Calculated properties

- Au5CuSn6 (space group P-3m1): PBE+D3(BJ) density of states within about 0.4 eV of the Fermi level 0.324 states/eV per atom
- V2TaWC4 (space group #12): r²SCAN computed band gap 0.00 eV
- VSe2, sheet, -1% biaxial strain in its plane: HSE06 computed band gap 1.11 eV
- VWO5 (space group #62): r²SCAN magnetic moment 0.14 μB/atom
- B2 LuAu (space group #221), +2% isotropic strain within the (001) plane: r²SCAN (remark: doubtful) energy relative to the unstrained cell 3.954 meV/atom
- GaBPSb (space group #156), -1.6% isotropic strain within the (10-10) plane: PET-MAD-S 1.6 (machine-learned potential) (remark: without LO-TO splitting) highest zone-center phonon 699 cm-1
- Li4GeO4 (space group #2), +1% isotropic strain within the (001) plane: PET-OMat-S (machine-learned potential) energy relative to the unstrained cell 0.937 meV/atom, mean in-plane stress, positive in tension 1.416 GPa
- W4S7Se (space group #156), -0.5% isotropic strain within the (0001) plane: PBE+D3(BJ) strain normal to the (0001) plane 0.166 %